Compound	Space group	Theory	Constant-volume specific heat capacity at 298 K [kJ/(kg K)]
Sr₂Ca₂Sb₂O	I4/mmm	r2SCAN+rVV10	0.320
arsenopyrite-type RuSbS	-	DFT-r2SCAN	0.262
silver chromium diselenide	R3m	DFT-r2SCAN	0.298
rubidium metaarsenite	Pbcm	DFT-r2SCAN	0.429
BaSr2As2	P-3m1	r2SCAN+rVV10	0.263
AgAlSnSe₄	I4̄	r2SCAN+rVV10	0.287
Nb₃SBr₇	P3m1	r2SCAN+rVV10	0.294
BaCdAs₂O₇	P1̄	DFT-r2SCAN	0.405
calcite LuBO3	R-3c	DFT-r2SCAN	0.346
terbium(III) oxide	Ia3̄	DFT-r2SCAN	0.279
SrMn(SO₄)₂	R3̄	r2SCAN+U	0.595
MgMnGa₄Se₈	C2	r2SCAN+rVV10	0.331